Simulation summary

| compound | space group | functional | ρ × λ (worst axis) [×10⁻¹⁶ Ω m²] |
|---|---|---|---|
| Ga1 Pd2 Sr2 | Fdd2 | r2SCAN | 41.2 |
| Co1 Rh1 Si1 | P4/nmm | r2SCAN | 31.5 |